Computed values

## pristine (111) facet of Pt, ordered monolayer of the phosphonic acid C12H24F3O3P (R-PO(OH)2 → RPO3H* + ½ H2, R = 12,12,12-trifluorododecyl), molecules packed at 4.28 per nm², 2 to a cell
BEEF-vdW on rev-vdW-DF2 geometries results
remark: not checked against measurements
ΔE_rxn per molecule (vs uncoated surface + gas, negative if favourable): -1.21 eV
work function Φ of the uncoated substrate: 5.92 eV

## the transition state of the gas-phase protolysis Ta(OH)F4 + H2O → Ta(OH)2F3 + HF, singlet path
ωB97X-D3(BJ) results
absolute frequency of the imaginary mode: 77 cm^-1
sum of Hirshfeld charges on the atoms of the first reactant: -0.04 e

## gas-phase dissociation CoH(cod)⁻ → CoH⁻ + cod, cod: 1,5-cyclooctadiene
ωB97M-V//ωB97X-D3(BJ) results
remark: not checked against measurements; spin-contaminated; a ground state's spin is unsure
reaction energy for dissociation at 0 K: 1.42 eV

## complex of one oxygen vacancy and 2 fluorine atoms near the a-HfO2/a-SiO2 interface, in the amorphous SiO2, 1.5 Å away from interface 1
HISS results
remark: one site in one model; not checked against measurements
passivation energy gain relative to 2 free F atoms (positive = bound), for charge 0 both with and without the added atoms: 11.39 eV
energy required to remove 2 F as free atoms, with EF at the VBM of amorphous HfO2: 3.35 eV
total binding energy with respect to 2 isolated F atoms (positive = stable), Fermi level at the middle of the a-HfO2 band gap: 9.71 eV
Eb relative to 2 free F atoms (positive if bound), EF at the CBM of a-HfO2: 11.39 eV

## reaction Ru(dmbd)(CO)3* + O* → Ru(CO)3* + CH3C(CH2)C(CH3)CH2O* on Ru(10-15), dmbd: 2,3-dimethylbutadiene
harmonic transition-state theory on RPBE//rev-vdW-DF2 results
remark: the barrier may be far too high, as the path may not begin at the reactant's lowest pose
log10 of the forward rate constant in s⁻¹ at 200 °C, per site at unit coverages: -6.3
log10 of the forward rate constant in s⁻¹ at 300 °C, per site at unit coverages: -2.8
log10 of the forward rate constant in s⁻¹ at 400 °C, per site at unit coverages: -0.3
300 °C reverse rate constant per site at unit coverages, log10(k/s⁻¹): -4.9

## HfF4(-111), reaction Hf* + 4 F* + 4 SiH4(g) → Hf vacancy + HfH4(g) + 4 SiH3F(g) at a top Hf atom (originally bonded to 6 F), 1.78 nm² cell
ωB97M-V//r2SCAN+rVV10 results
remark: r2SCAN+rVV10 missed its lab check on which materials etch
energy of the overall reaction per atom removed: 7.55 eV

## additional W atom in phosphosilicate glass (PSG) containing one P atom for every eight Si atoms, EF at midgap
HSE06 on r2SCAN geometries results
remark: not checked against measurements; the glass is a bond-switching model; no lower charge was tried
equilibrium charge state: 0.00 e

## gaseous AlMe(iBu), name: isobutyl(methyl)aluminium
binary-encounter-Bethe (BEB) theory on G0W0 levels//ωB97X-D3(BJ) results
remark: this method missed its lab check
σ_max (total electron-impact ionization): 19.2 Å²

## bare AlN(10-10), ordered monolayer of the carboxylic acid C12H24O3 (R-COOH → RCOO* + H*, R = 11-hydroxyundecyl, H* on a surface anion)
BEEF-vdW on rev-vdW-DF2 geometries results
remark: not checked against measurements; a small difference, which magnifies errors
incremental reaction energy per added molecule (2.59 → 3.24 nm⁻², negative if exothermic): -5.5 eV
incremental reaction energy per added molecule (3.24 → 4.32 nm⁻², negative if exothermic): -2.8 eV

## W (Im-3m, cubic), Au_W at a ⟨100⟩-type edge dislocation, Burgers vector b = ⟨100⟩, ξ = ⟨011⟩, glide on (011), linear defect density of 1 per 8.9 Å
RPBE on PBEsol geometries results
remark: the same calculation in r2SCAN missed its lab check
binding energy to the dislocation (positive = attractive): 1.91 eV

## theta-Al2O3, Mg_Al–Mg_Al complex, charge +1, spin 3/2, on the Al site with 4 O at a mean 1.77 Å and the Al site with 6 O at a mean 1.93 Å, about C1 symmetry, nucleus: O with 1 Al at 1.88 Å and 2 Mg at 1.91 to 2.06 Å, with the most spin
HSE06 hybrid DFT results
¹⁷O A-tensor eigenvalue of smallest magnitude: 27.0 MHz
¹⁷O HFC principal value Aii (second largest in magnitude): 27.4 MHz
¹⁷O principal hyperfine coupling constant (largest in magnitude): -99.4 MHz
core contribution to the ¹⁷O Fermi contact term: 35.5 MHz

## α-cristobalite SiO2(101) slab bearing 4.9 single silanols (≡Si-OH) per square nanometer of surface, band of the bend of CH bonded to two C and Ru (mixed with the C-C stretch of CH bonded to two C and Ru; the 4th highest in wavenumber of 6 such; 2 modes per cell) at the reacting site before the step O-Ru(C5H5)(CO)2* + H2O → O-Ru(OH)(CO)2* + CpH (earlier: RuCpEt(CO)2 binds at O-H and loses Et as C2H6), lateral cell size 1.6 nm²
r2SCAN+rVV10 results
portion of the band attributable to the stated motion: 53 %

## ordered Hf0.5Zr0.5O2 (Pc, monoclinic), Mg_Hf–H_i complex, overall spin moment 1 μB when the defect charge is 0, 0 μB when it is -1, metastable arrangement when it is -1
DD-r2SCAN results
remark: one charge is never the lowest (negative U); such values missed their lab check
vertical luminescence energy for conduction-band electron capture, initial defect charge 0: 3.42 eV

## C (Fd-3m, cubic), carbon interstitial at the 30° Shockley partial, Burgers vector 1/6⟨112⟩, line along ⟨110⟩, glide plane (111), core structure: glide set, with its core atoms paired along the line, one defect per 10.1 Å of line
HSE06 on r2SCAN geometries results
remark: the same calculation in r2SCAN missed its lab check in Si
segregation energy to the dislocation with EF at VBM + 0.07 eV, sign chosen so that positive means attraction: 4.39 eV
segregation energy to the dislocation with EF at VBM + 5.13 eV, sign chosen so that positive means attraction: 6.01 eV

## a-Si4O5N2, reaction Si-N + HBr → Si-Br + H-N of one molecule with one Si-N bond, at the transition state, for one typical 1.73 Å Si–N bond, with the attacked Si bonded to 2 O and 2 N and the leaving N to 3 Si at 123° and 125° to the bond
r2SCAN+rVV10 results
remark: a learned potential made the glass; the attacked bond doesn't fully break
Si–N distance (attacked atom to leaving atom): 1.88 angstrom
distance between the attacked Si and the Br of the molecule: 2.81 angstrom
separation between the incoming molecule's Br and the transferred H: 1.70 angstrom
internuclear distance r from the migrating H to the leaving-group N: 1.21 angstrom

## interstitial H in amorphous In-Ga oxide (In:Ga = 2:1), mean over samples, Fermi level at the conduction band minimum, against ½H2
r2SCAN meta-GGA results
remark: a learned potential made the glass; the activation energy is too high, to judge by measurements
ΔEf(min) + ΔEm(long-range) for charge state +1: -0.08 eV

## the gas-phase dissociation YCl3(py)⁻ → YCl2(py)⁻ + Cl, py: pyridine
ωB97M-V//ωB97X-D3(BJ) results
remark: not checked against measurements
reaction energy for dissociation at 0 K: 4.68 eV

## Ni at the Σ9 (114)[1-10] symmetric tilt grain boundary in fcc Rh, areal solute density 0.82 atoms/nm²
r2SCAN meta-GGA results
remark: this method missed its lab check
segregation energy at the most favorable segregation site, referenced to the lowest-energy bulk Rh site (negative means segregation is favorable): -0.21 eV

## hydroxylated hexagonal La2O3(0001), with 10.0 OH per nm², band of the bend of OH bonded to three La (the highest in wavenumber of 3 such; one mode per cell) at the reacting site before the step O-H* + MoO2Cl2 → O-MoO2Cl* + HCl, 1.2 nm² cell
r2SCAN+rVV10 results
remark: not checked against measurements; one of several forms of this termination
IR intensity per cell with the field normal to the surface: 2.2 km/mol

## a free-standing (111) film of 6 cation layers cut from monoclinic (P21/c) Hf0.5Zr0.5O2, Hf and Zr in alternate planes, bare, doped with 1 Ge for Hf per 49 Å² cell, dopants in the outermost cation layer
r2SCAN on r2SCAN+rVV10 geometries results
remark: not checked against measurements; includes a lasting rearrangement of the host
Ge doping energy ΔE with uptake of GeO2 (rutile) and release of HfO2 (monoclinic): 0.183 eV per Ge
doping-induced shift of the dopant-side vacuum level relative to the far-side vacuum level: 0.40 eV

## bulk CoF2 crystal (P42/mnm), etch reaction CoF2(s) + HCl(g) → CoFCl(g) + HF(g)
r2SCAN+rVV10 results
energy of the overall reaction per atom removed: 2.72 eV

## TiN(111), with a full layer of NH in the places of the next N, surface N atom (bonded to 3 Ti, and to Ti of the adsorbate; 0.2 Å above the adsorbate-free surface's top heavy atom) beside the adsorbed product of the step N-Ti(C5H5)(NMe2)2* + NH3 → N-Ti(C5H5)(NH2)(NMe2)* + HNMe2 (earlier: TiCp(NMe2)3 binds at N-H and loses NMe2 as HNMe2), coverage 1.08 per nm²
r2SCAN on r2SCAN+rVV10 geometries results
remark: an idealized termination; the product may have lower forms
Bader charge on N in the ground state: -1.57 e
final-state partial charge on N from Bader analysis, including the charge of the core hole: -1.36 e

## monoclinic O2Zr, C_O–Sr_Zr complex, charge +2, at a 3-fold site of O, C1 symmetry, local vibrational mode: the highest of 3
r2SCAN meta-GGA results
remark: its lab check passed, but had no case like this; the structure may be metastable in r2SCAN
harmonic frequency: 1308 cm^-1
harmonic vibrational wavenumber after ¹²C → ¹³C isotopic substitution of the defect's C: 1276 cm^-1
harmonic frequency ω with an O atom 1.30 Å away from the defect's C labeled as ¹⁸O instead of ¹⁶O: 1290 cm^-1

## amorphous In-Zn oxide (In:Zn = 1:3), O atom (neighbours Zn at 1.87 Å (which has 4 O), Zn at 1.92 Å (4 O), Zn at 1.96 Å (4 O); 3.88 Å from the defect) at an O vacancy holding one H (charge -1; as H on metal; the missing O was bonded to 1 In and 3 Zn; nearest metals In at 1.5 Å, Zn at 1.8 Å, Zn at 1.9 Å, Zn at 2.2 Å and In at 3.3 Å)
LAK on r2SCAN geometries results
remark: such values missed their lab check; a learned potential made the glass; it may ionize in a larger cell; metals trap two of the electrons, and in HSE06 such forms are almost never as stable as charge +1
¹⁷O NMR quadrupolar coupling parameter C_Q: 3.89 MHz
η (EFG): 0.74

## GaN, Mn_Ga–S_N complex, charge +1, spin 2, about Cs symmetry, nucleus: Ga with 4 N at 1.94 to 1.98 Å, 3.13 Å from the atom with the most spin, mean of 2 alike
DD-PBE0 on HSE06 geometries results
remark: the isotropic part lacks core polarization
⁶⁹Ga isotropic hyperfine coupling: 11.2 MHz
Ga-69 dipolar hyperfine constant A_dip (A∥ = A_iso + 2A_dip): 0.64 MHz

## first-order saddle point on the gas-phase ligand-exchange pathway from TaH3(CH3O)2 + SiH4 to TaH4(CH3O) + SiH3OCH3, along the singlet reaction coordinate
ωB97X-D3(BJ) results
bond-breaking Ta···O distance: 2.05 angstrom
Mayer bond order of the scissile tantalum–oxygen bond: 0.60
bond-breaking Si···H distance: 1.65 angstrom
Mayer bond order of the scissile silicon–hydrogen bond: 0.55
Ta···H separation in the nascent bond: 1.93 angstrom
BO_Mayer(Ta–H) of the forming bond: 0.36

## amorphous Ga-Zn oxide (Ga:Zn = 2:1), O atom (neighbours Ga at 1.84 Å (which has 4 O), Ga at 1.90 Å (4 O), Ga at 1.90 Å (5 O)), defect-free, quenched sample 7
LAK ΔSCF on r2SCAN geometries results
remark: not checked against measurements; a learned potential made the glass
oxygen 1s core-level binding energy minus its mean value in the film without defects: 0.36 eV

## CH3C(CH2)NCCH3* dissociation to CH3CNC(CH2)CH2* + H* on the CoSi2(110) surface exposing both Co and Si
r2SCAN+rVV10//rev-vdW-DF2 results
remark: not checked against measurements; the surface itself rearranges
ΔE_rxn (species adsorbed separately): -0.12 eV

## H:Ge(001)-2×1, band of the symmetric Ge-H stretch of GeH2 bonded to two Ge (2 modes per cell) at the reacting site before the step H* + H* → H2(g) (with both atoms from the first of two neighbouring top atoms that aren't dimerised (GeH-H and GeH-H); each site atom also has an outer H), lateral cell size 2.6 nm²
rev-vdW-DF2 results
remark: not checked against measurements
IR intensity per cell with the field normal to the surface: 24 km/mol

## zinc-blende InP (F-43m), C on P's site next to interstitial H, in its lowest form at each charge
HSE06 hybrid DFT results
formation energy relative to the unstrained crystal at -1.5% hydrostatic volume strain, defect charge 0: -48 meV
formation energy relative to the unstrained crystal at +1.5% hydrostatic volume strain, defect charge 0: 44 meV
change in defect formation energy at -2% biaxial strain in the (001) plane, most favorable orientation, charge state 0: -73 meV
change in defect formation energy at +2% biaxial strain in the (001) plane, most favorable orientation, charge state 0: 44 meV
E_form(ε = -1%) − E_form(ε = 0), uniaxial σ ∥ [110], q = 0, lowest-energy orientation: -31 meV
E_form(ε = +1%) − E_form(ε = 0), uniaxial σ ∥ [110], q = 0, lowest-energy orientation: -7 meV

## Al(CH3)ClF* dissociation to Al(CH3)Cl* + F* on the RuAl(110) surface exposing both Al and Ru
RPBE//rev-vdW-DF2 results
remark: no saddle was found on the path; the top lies below the separated reactants or products
energy barrier of the proposed pathway from the adsorbed reactant: 0.58 eV
maximum energy along the proposed reaction path, relative to the gas-phase reactant: -0.43 eV

## amorphous InGaZnO_x (In/Ga/Zn molar ratio 3/1/1), In atom (bonded to 6 O; to 5 O without the defect; 3.12 Å from the defect) at an O vacancy holding two H (charge +2; as one H on metal and a hydroxyl; the missing O was bonded to 4 In; nearest metals In at 2.1 Å, In at 2.5 Å, In at 2.6 Å, In at 3.1 Å and In at 3.7 Å)
HSE06 on r2SCAN geometries results
remark: such values missed their lab check, which had only other elements; a learned potential made the glass
C_Q (e²qQ/h) of ¹¹⁵In: -288 MHz